First-principles data

HSE06 hybrid DFT run on Zn3Ta2O8 (Cmce, No. 64) finished: density = 7.132 g/cm³, mean distance to the nearest neighbour = 1.899 Å, lattice constant a = 6.210 Å, lattice constant b = 12.04 Å, lattice constant c = 8.547 Å, mean distance from Ta to its 4 nearest neighbours = 1.855 Å